Al₈Ta₆O₂₇F (space group P1) / DFT (r2SCAN) / EFG Vzz (F): -4.66 ×10²¹ V/m² / F-site field-gradient asymmetry parameter: 0.00
LiAcPuO₆ (space group P312) / DFT (r2SCAN) / EFG Vzz (O): 5.04 ×10²¹ V/m² / O-site field-gradient asymmetry parameter: 0.36 / absolute value of eQV_zz/h at the oxygen nucleus: 3.12 MHz / highest zero-field quadrupole resonance frequency of the O nuclei: 0.913 MHz
LaY2Pt2AgIn3 (space group Amm2) / DFT (r2SCAN) / EFG Vzz (Ag): 4.42 ×10²¹ V/m² / Ag-site field-gradient asymmetry parameter: 0.16
NbI₅ (niobium pentaiodide) (space group P2₁/c) / r2SCAN+rVV10 / EFG Vzz (Nb): -6.72 ×10²¹ V/m² / Nb-site field-gradient asymmetry parameter: 0.49 / absolute value of eQV_zz/h at the niobium nucleus: 52.0 MHz / highest zero-field quadrupole resonance frequency of the Nb nuclei: 8.50 MHz
YCuSnSe3 (space group P21/m) / DFT (r2SCAN) / EFG Vzz (Sn): -5.99 ×10²¹ V/m² / Sn-site field-gradient asymmetry parameter: 0.39
Zr₂Mo₃Si₄ (space group P2₁/c) / DFT (r2SCAN) / EFG Vzz (Zr): -1.12 ×10²¹ V/m² / Zr-site field-gradient asymmetry parameter: 0.58 / absolute value of eQV_zz/h at the zirconium nucleus: 4.79 MHz / highest zero-field quadrupole resonance frequency of the Zr nuclei: 1.36 MHz
BaTc₂O₈ (space group C2/m) / DFT (r2SCAN) / EFG Vzz (Ba): -11.9 ×10²¹ V/m² / Ba-site field-gradient asymmetry parameter: 0.55 / absolute value of eQV_zz/h at the barium nucleus: 68.2 MHz / highest zero-field quadrupole resonance frequency of the Ba nuclei: 35.8 MHz / EFG Vzz (Tc): -4.23 ×10²¹ V/m² / Tc-site field-gradient asymmetry parameter: 0.54
SnBr2 (space group Pnma) / r2SCAN+rVV10 / EFG Vzz (Sn): -6.71 ×10²¹ V/m² / Sn-site field-gradient asymmetry parameter: 0.34
Sr₄AsI₅ (space group C2/m) / r2SCAN+rVV10 / EFG Vzz (As): 0.76 ×10²¹ V/m² / As-site field-gradient asymmetry parameter: 0.90 / absolute value of eQV_zz/h at the arsenic nucleus: 5.74 MHz / highest zero-field quadrupole resonance frequency of the As nuclei: 3.23 MHz
Zr₂Co₅AlB₂ (space group P4/mbm) / DFT (r2SCAN) / EFG Vzz (Zr): -5.68 ×10²¹ V/m² / Zr-site field-gradient asymmetry parameter: 0.77 / absolute value of eQV_zz/h at the zirconium nucleus: 24.2 MHz / highest zero-field quadrupole resonance frequency of the Zr nuclei: 6.64 MHz / EFG Vzz (Al): 1.04 ×10²¹ V/m² / Al-site field-gradient asymmetry parameter: 0.00
BaZn₂(AsO₄)₂ (space group P2₁/c) / DFT (r2SCAN) / EFG Vzz (Ba): 6.90 ×10²¹ V/m² / Ba-site field-gradient asymmetry parameter: 0.92 / absolute value of eQV_zz/h at the barium nucleus: 39.4 MHz / highest zero-field quadrupole resonance frequency of the Ba nuclei: 22.3 MHz
SrCrSeO₆ (space group C2) / DFT (r2SCAN) / EFG Vzz (Sr): -6.44 ×10²¹ V/m² / Sr-site field-gradient asymmetry parameter: 0.21 / absolute value of eQV_zz/h at the strontium nucleus: 47.5 MHz / highest zero-field quadrupole resonance frequency of the Sr nuclei: 7.88 MHz / EFG Vzz (Cr): -7.19 ×10²¹ V/m² / Cr-site field-gradient asymmetry parameter: 0.06
Y₂CoGeO₆ (space group P2₁/c) / r2SCAN+U / EFG Vzz (Ge): 2.06 ×10²¹ V/m² / Ge-site field-gradient asymmetry parameter: 0.48 / absolute value of eQV_zz/h at the germanium nucleus: 9.78 MHz / highest zero-field quadrupole resonance frequency of the Ge nuclei: 1.60 MHz
CsCaRhF₆ (space group Imma) / DFT (r2SCAN) / EFG Vzz (Cs): 1.28 ×10²¹ V/m² / Cs-site field-gradient asymmetry parameter: 0.90 / absolute value of eQV_zz/h at the cesium nucleus: 0.106 MHz / highest zero-field quadrupole resonance frequency of the Cs nuclei: 0.021 MHz / EFG Vzz (Ca): 2.30 ×10²¹ V/m² / Ca-site field-gradient asymmetry parameter: 0.92
NbFeGe (space group P4/nmm) / DFT (r2SCAN) / EFG Vzz (Nb): -3.24 ×10²¹ V/m² / Nb-site field-gradient asymmetry parameter: 0.00 / absolute value of eQV_zz/h at the niobium nucleus: 25.1 MHz / highest zero-field quadrupole resonance frequency of the Nb nuclei: 4.18 MHz / EFG Vzz (Fe): 3.40 ×10²¹ V/m² / Fe-site field-gradient asymmetry parameter: 0.00
Zr4C2S (space group R-3m) / DFT (r2SCAN) / EFG Vzz (C): 0.17 ×10²¹ V/m² / C-site field-gradient asymmetry parameter: 0.00 / EFG Vzz (S): 2.22 ×10²¹ V/m² / S-site field-gradient asymmetry parameter: 0.00 / absolute value of eQV_zz/h at the sulfur nucleus: 3.73 MHz / highest zero-field quadrupole resonance frequency of the S nuclei: 1.86 MHz
YNiCuSn₂ (space group I-4m2) / DFT (r2SCAN) / EFG Vzz (Y): 0.63 ×10²¹ V/m² / Y-site field-gradient asymmetry parameter: 0.00 / EFG Vzz (Ni): 0.31 ×10²¹ V/m² / Ni-site field-gradient asymmetry parameter: 0.00 / absolute value of eQV_zz/h at the nickel nucleus: 1.20 MHz / highest zero-field quadrupole resonance frequency of the Ni nuclei: 0.598 MHz
CaMg₈Pd₄ (space group I4/mmm) / DFT (r2SCAN) / EFG Vzz (Ca): 0.82 ×10²¹ V/m² / Ca-site field-gradient asymmetry parameter: 0.00 / absolute value of eQV_zz/h at the calcium nucleus: 0.814 MHz / highest zero-field quadrupole resonance frequency of the Ca nuclei: 0.174 MHz / EFG Vzz (Pd): -10.1 ×10²¹ V/m² / Pd-site field-gradient asymmetry parameter: 0.09
Bi2Ti4O11 (space group C2/c) / DFT (r2SCAN) / EFG Vzz (Bi): -52.6 ×10²¹ V/m² / Bi-site field-gradient asymmetry parameter: 0.29 / absolute value of eQV_zz/h at the bismuth nucleus: 537 MHz / highest zero-field quadrupole resonance frequency of the Bi nuclei: 88.8 MHz
TlGeON (space group Pca2₁) / r2SCAN+rVV10 / EFG Vzz (O): 8.49 ×10²¹ V/m² / O-site field-gradient asymmetry parameter: 0.18 / absolute value of eQV_zz/h at the oxygen nucleus: 5.26 MHz / highest zero-field quadrupole resonance frequency of the O nuclei: 1.57 MHz / EFG Vzz (N): -5.56 ×10²¹ V/m² / N-site field-gradient asymmetry parameter: 0.06
Ti₅VRu₄ (space group P4/mmm) / DFT (r2SCAN) / EFG Vzz (V): 3.77 ×10²¹ V/m² / V-site field-gradient asymmetry parameter: 0.00 / absolute value of eQV_zz/h at the vanadium nucleus: 4.74 MHz / highest zero-field quadrupole resonance frequency of the V nuclei: 1.01 MHz
CsV3O8 (space group P21/m) / DFT (r2SCAN) / EFG Vzz (Cs): -8.10 ×10²¹ V/m² / Cs-site field-gradient asymmetry parameter: 0.88 / absolute value of eQV_zz/h at the cesium nucleus: 0.671 MHz / highest zero-field quadrupole resonance frequency of the Cs nuclei: 0.132 MHz
ZrTiBi (space group Cmcm) / DFT (r2SCAN) / EFG Vzz (Zr): -6.15 ×10²¹ V/m² / Zr-site field-gradient asymmetry parameter: 0.90 / absolute value of eQV_zz/h at the zirconium nucleus: 26.2 MHz / highest zero-field quadrupole resonance frequency of the Zr nuclei: 7.04 MHz / EFG Vzz (Ti): 1.37 ×10²¹ V/m² / Ti-site field-gradient asymmetry parameter: 0.32
MgTi6Pd12 (space group R-3) / DFT (r2SCAN) / EFG Vzz (Mg): 0.40 ×10²¹ V/m² / Mg-site field-gradient asymmetry parameter: 0.00 / absolute value of eQV_zz/h at the magnesium nucleus: 1.94 MHz / highest zero-field quadrupole resonance frequency of the Mg nuclei: 0.583 MHz / EFG Vzz (Ti): -0.44 ×10²¹ V/m² / Ti-site field-gradient asymmetry parameter: 0.86
Sr₂FePdO₆ (space group R-3) / r2SCAN+U / EFG Vzz (O): 13.9 ×10²¹ V/m² / O-site field-gradient asymmetry parameter: 0.03 / absolute value of eQV_zz/h at the oxygen nucleus: 8.60 MHz / highest zero-field quadrupole resonance frequency of the O nuclei: 2.58 MHz
Sr₂PtAl₃ (space group P6₃/mmc) / DFT (r2SCAN) / EFG Vzz (Sr): 4.74 ×10²¹ V/m² / Sr-site field-gradient asymmetry parameter: 0.00 / absolute value of eQV_zz/h at the strontium nucleus: 35.0 MHz / highest zero-field quadrupole resonance frequency of the Sr nuclei: 5.83 MHz / EFG Vzz (Al): -1.67 ×10²¹ V/m² / Al-site field-gradient asymmetry parameter: 0.07
Cu₂ZnSnSe₃S (space group Cm) / DFT (r2SCAN) / EFG Vzz (Cu): -1.71 ×10²¹ V/m² / Cu-site field-gradient asymmetry parameter: 0.51 / absolute value of eQV_zz/h at the copper nucleus: 9.11 MHz / highest zero-field quadrupole resonance frequency of the Cu nuclei: 4.74 MHz / EFG Vzz (Zn): -0.80 ×10²¹ V/m² / Zn-site field-gradient asymmetry parameter: 0.08
HfZr₂Ni₂Pd₂As₄ (space group Pm) / DFT (r2SCAN) / EFG Vzz (Hf): 12.2 ×10²¹ V/m² / Hf-site field-gradient asymmetry parameter: 0.81 / absolute value of eQV_zz/h at the hafnium nucleus: 992 MHz / highest zero-field quadrupole resonance frequency of the Hf nuclei: 198 MHz
HfCuSi (space group P4/nmm) / DFT (r2SCAN) / EFG Vzz (Cu): -0.63 ×10²¹ V/m² / Cu-site field-gradient asymmetry parameter: 0.00 / absolute value of eQV_zz/h at the copper nucleus: 3.36 MHz / highest zero-field quadrupole resonance frequency of the Cu nuclei: 1.68 MHz / EFG Vzz (Si): 1.14 ×10²¹ V/m² / Si-site field-gradient asymmetry parameter: 0.00
LaPt₄Zn₂Al (space group R-3m) / DFT (r2SCAN) / EFG Vzz (La): -13.1 ×10²¹ V/m² / La-site field-gradient asymmetry parameter: 0.00 / absolute value of eQV_zz/h at the lanthanum nucleus: 65.4 MHz / highest zero-field quadrupole resonance frequency of the La nuclei: 14.0 MHz / EFG Vzz (Zn): 4.93 ×10²¹ V/m² / Zn-site field-gradient asymmetry parameter: 0.00
SrMgZnF₆ (space group P-31c) / DFT (r2SCAN) / EFG Vzz (Sr): -2.64 ×10²¹ V/m² / Sr-site field-gradient asymmetry parameter: 0.00 / absolute value of eQV_zz/h at the strontium nucleus: 19.4 MHz / highest zero-field quadrupole resonance frequency of the Sr nuclei: 3.24 MHz / EFG Vzz (Mg): 0.21 ×10²¹ V/m² / Mg-site field-gradient asymmetry parameter: 0.00
Mg₃PdGa (space group Pmmn) / DFT (r2SCAN) / EFG Vzz (Pd): 3.52 ×10²¹ V/m² / Pd-site field-gradient asymmetry parameter: 0.85 / absolute value of eQV_zz/h at the palladium nucleus: 56.2 MHz / highest zero-field quadrupole resonance frequency of the Pd nuclei: 15.2 MHz / EFG Vzz (Ga): 5.43 ×10²¹ V/m² / Ga-site field-gradient asymmetry parameter: 0.27